When an interstitial O2 molecule in amorphous In-Ga-Zn oxide (In:Ga:Zn = 3:2:1) (at the edge of a void, where it stays an S = 1 O2 molecule at net charge 0, one O with no metal neighbor and the other attached to In at 2.58 Å) is calculated with DFT (r2SCAN) (remark: a learned potential made the glass; not checked against measurements, and a related check on crystals missed; one site in one model), the (0/2−) level's depth below the conduction band minimum is 0.27 eV, the (0/−) level's depth below the conduction band minimum is 0.45 eV and the (−/2−) level's depth below the conduction band minimum is 0.08 eV.

We ran DFT (r2SCAN) on a Ga atom (bonded to 4 O; 3.96 Å from the defect) at interstitial H (charge -1; as a hydroxyl; nearest metals Zn at 2.5 Å, Ga at 2.7 Å, Zn at 2.7 Å, In at 2.8 Å and Zn at 2.8 Å) in amorphous InGaZnO4 (remark: not checked against measurements; a learned potential made the glass; metals trap two of the electrons, and in HSE06 such forms are almost never as stable as charge +1; includes a lasting rearrangement of the glass; without the cell's charged background, about 0.2 eV higher per unit of positive charge; with the core hole its sign may differ) and found that its initial-state ΔBE(Ga 1s) vs. the Ga mean in the defect-free film is 0.01 eV and its initial-state chemical shift of the Ga 1s XPS binding energy from the same atom's defect-free value is 0.27 eV.

We ran r2SCAN on r2SCAN+rVV10 geometries on a surface Hf atom (bonded to 6 O, and to C of the adsorbate; 1.6 Å below the adsorbate-free surface's top heavy atom) beside intact adsorbed AlEt3 on hydroxylated m-HfO2(-111) with terminal and bridging OH coverages of 2.3 and 2.3 nm⁻² (coverage 0.76 × 10¹⁴ cm⁻²) (remark: a bond of the surface opens) and found that its Bader charge on Hf in the ground state is 2.63 e and its final-state partial charge on Hf from Bader analysis, including the charge of the core hole is 2.72 e.

When single Zn atom on freestanding pristine monolayer 1H-TaS2 is calculated with r2SCAN+rVV10 on rev-vdW-DF2 geometries (remark: this method missed its lab check; noisy, as this method makes the sheet falsely magnetic), the E_sheet + E_free atom − E_sheet+atom at the most stable site is 0.92 eV and the ΔE_TS for atom permeation, referenced to the gas-phase atom is 2.55 eV.